Calculated properties

isolated Au adatom at the B-type step (triangular microfacet) on Al(111); transition-state theory on r²SCAN+rVV10 (remark: this method missed its lab check on barriers); downhill hop rate across the step edge, per path, 25 °C: 6.3e+07 s⁻¹; downhill hop rate across the step edge, per path, 100 °C: 4.9e+08 s⁻¹; downhill hop rate across the step edge, per path, 250 °C: 5.1e+09 s⁻¹; downhill hop rate across the step edge, per path, 400 °C: 1.8e+10 s⁻¹
a single Zr adatom at an A step (with a square microfacet) of Os(0001); transition-state theory on RPBE with r²SCAN+rVV10's prefactor (remark: the same calculation in r2SCAN+rVV10 missed its lab check on barriers); downhill hop rate across the step edge, per path, 25 °C: 33 s⁻¹; downhill hop rate across the step edge, per path, 100 °C: 5200 s⁻¹; downhill hop rate across the step edge, per path, 250 °C: 1.7e+06 s⁻¹; downhill hop rate across the step edge, per path, 400 °C: 4e+07 s⁻¹